Formula; System; Functional; Remark; Complex binding energy for EF at the CBM (positive = bound) [eV]
baddeleyite-type hafnium dioxide; Si on the Hf site paired with Al on the Hf site; hybrid DFT (HSE06); "some electrons of Al_Hf–Si_Hf(-3) may be the host's own; some electrons of Si_Hf(-2) may be the host's own"; 0.05